Simulation summary

ZnGaInO₄ (space group P2/m, no. 10), interstitial hydrogen neighboring a zinc-on-gallium antisite, Ga and Zn ordered in rows, charge +1, spin 1/2, about C1 symmetry, nucleus: O with 2 Ga at 1.90 to 2.14 Å and 2 Zn at 1.98 to 2.02 Å, 2.62 Å from the atom with the most spin by DFT-HSE06 -> principal ¹⁷O hyperfine value (smallest in size) 0.94 MHz, principal ¹⁷O hyperfine value (middle in size) 1.02 MHz, principal ¹⁷O hyperfine value (largest in size) -38.8 MHz, core-polarization part of the isotropic ¹⁷O hyperfine coupling 11.1 MHz
amorphous SiO₂ slab bearing 4.1 OH per square nanometer of surface, band of the antisymmetric C-H stretch of CH3 bonded to C (2 modes per cell) at the reacting site after the step O-H* + Si(nPr)Cl3 → O-Si(nPr)Cl2* + HCl, computational cell 1.5 nm² in area by DFT-PBEsol (remark: one small patch, and a learned potential made the glass; the product may have lower forms) -> mean length of the stretching bonds 1.103 Å
bare Ru(0001), reaction RuO4 → RuO3* + O* at a full inhibitor layer of butylphosphonic acid (bound by BuPO3H2 → PC4H10O3* + ½ H2; 5.7 per nm²), less one molecule per cell,, 1.57 nm² cell by r2SCAN+rVV10 (remark: not checked against measurements; other bonds change too; the reference layer relaxed to a lower form) -> reaction energy (from the separated reactants to the adsorbed products) -4.57 eV
N₂ on fluorinated monoclinic HfO₂(1̄11) with 18.3 F/nm², 0.76 intact molecules per nm² by r2SCAN+rVV10 (remark: the surface is metastable, as it has a lower form) -> shortest bond from adsorbate N to surface Hf 2.93 Å, largest change in N-N bond length on adsorption -0.001 Å